First-principles data

* orthorhombic DyErHoO<sub>6</sub>Y in Ibca: r2SCAN meta-GGA theoretical density 7.70 g/cm³, decomposition energy ΔE<sub>d</sub> (compound minus competing phases) 2 meV per atom